Calculated properties

short-circuited RuAl(110)/Hf0.5Zr0.5O2(001)/RuAl(110) capacitor with a ferroelectric Pca2_1 film, 8 cation planes thick, ordered alloy, CsCl-type RuAl strained to fit the film, abrupt single-domain model, polarization counted from cubic fluorite, with 1/2 O removed for each outermost cation at its top interface, polarized toward the top interface, at the interface that the polarization points toward; r2SCAN+rVV10 (remark: not checked against measurements; the film reconstructed here); area-normalised count of contacts from film zirconium to electrode ruthenium: 8.8 per nm²; min. contact length (film Zr to electrode Ru): 2.56 Å; avg. contact length, film Zr to electrode Ru: 3.02 Å; area-normalised count of contacts from film hafnium to electrode ruthenium: 7.6 per nm²; min. contact length (film Hf to electrode Ru): 2.72 Å; avg. contact length, film Hf to electrode Ru: 2.99 Å